DFT results

compound	case	functional	remark	result
clean 2×1 Si(001) with all top-layer sites occupied by germanium	reaction As2(g) → As2* (adsorption of a growth species), 2.36 nm² cell	rev-vdW-DF2//r²SCAN+rVV10	not checked against measurements	adsorption energy E(surface + adsorbate) − E(surface) − E(free adsorbate) -2.48 eV
cleavage of the OsOF–O bond in gas-phase OsO2F	-	CCSD(T)//ωB97X-D3(BJ)	not checked against measurements; some of this molecule's thresholds have a large triples correction	D_0 6.08 eV